First-principles data

r2SCAN predicts that tetragonal Fe₂Rh₃Zn in P4/mmm has a ρλ along the worst axis of 29.4 ×10⁻¹⁶ Ω m² and a current spin polarisation P of 66 %.

r2SCAN predicts that MnPtZn4 in P21/m has a ρλ along the worst axis of 39.1 ×10⁻¹⁶ Ω m².